DFT results

H2 adsorbed on Mo(321) with a precoverage of 1.8 C6H6 nm⁻² (1.67 nm² cell) was studied in optB88-vdW//rev-vdW-DF2 (remark: the same calculation in rev-vdW-DF2 missed its lab check on clean surfaces; it may split as it lands), where its surface binding energy of the adsorbate, E_b (negative if bound) equals -0.27 eV.

adsorbed CH3CH(CH3)OH on Ru(0001) with preadsorbed Cl at 5.9 atoms/nm² (1.02 nm² cell) was studied in optB88-vdW//rev-vdW-DF2 (remark: the same calculation in rev-vdW-DF2 missed its lab check on clean surfaces), where its surface binding energy of the adsorbate, E_b (negative if bound) equals -1.15 eV and its coverage-induced change in adsorption energy from the clean surface (positive if weaker) equals -0.19 eV.